Simulation summary

According to DFT (r2SCAN), orthorhombic Mg₂MoO₅ (Cmcm) has a maximum first-shell bond length around magnesium of 2.290 angstrom.

According to hybrid DFT (HSE06), MgHg2STe2 (Cm) (at 1.5 GPa) has a maximum first-shell bond length around magnesium of 2.408 angstrom and a change in cell volume of -3.147 %.

According to rev-vdW-DF2, monoclinic Mg₃Sn₄GeO₈ (Pm) (3 GPa) has a maximum first-shell bond length around magnesium of 2.163 angstrom and a change in cell volume of -6.065 %.

According to hybrid DFT (HSE06), monoclinic MgSn₃PbSe₅ (Cm) (uniaxial [001] strain of +0.5%) has a maximum first-shell bond length around magnesium of 2.872 angstrom.

At the DFT (r2SCAN) level, orthorhombic Mg₂Hf₂SbAs (Cmcm) ((001) in-plane biaxial strain of +1%) shows a maximum first-shell bond length around magnesium of 3.276 angstrom and a strain along the (001) plane normal of -0.379 %.

At the DFT (r2SCAN) level, Ba2MgBi2 (Cmc21) shows a maximum first-shell bond length around magnesium of 3.161 angstrom.

According to DFT (r2SCAN), monoclinic Ti₅Mg₂ (C2/m) (uniaxial [010] strain of +0.75%) has a maximum first-shell bond length around magnesium of 3.031 angstrom and a mean transverse strain ε_trans of -0.305 %.

At the hybrid DFT (HSE06) level, orthorhombic MgZnNa₄Si₂Se₈ (Amm2) (3 GPa) shows a maximum first-shell bond length around magnesium of 2.542 angstrom and a change in cell volume of -6.929 %.

According to DFT (r2SCAN), orthorhombic Cd₃MgS₂Te₂ (Pmm2) ((100) in-plane biaxial strain of -1.6%) has a maximum first-shell bond length around magnesium of 2.756 angstrom and a strain along the (100) plane normal of 1.628 %.

According to hybrid DFT (HSE06), MgCu2SiS4 (Pmn21) (-0.5% biaxial strain in the (001) plane) has a maximum first-shell bond length around magnesium of 2.468 angstrom.

According to hybrid DFT (HSE06), orthorhombic Mg₂Zn₃S₂Se₃ (Imm2) has a maximum first-shell bond length around magnesium of 2.552 angstrom.

According to DFT (r2SCAN), Mg2CdZnS4 (Cm) (at 1.5 GPa) has a maximum first-shell bond length around magnesium of 2.435 angstrom and a change in cell volume of -2.186 %.